Q: What does r²SCAN give for trigonal TiMo2C3 (P-3m1)?
A: The net magnetization is 0.00 μ_B/atom.

Task: estimate the rev-vdW-DF2 result for trigonal Y3C12As2 (P-3m1).
Answer: net magnetization 0.00 μ_B/atom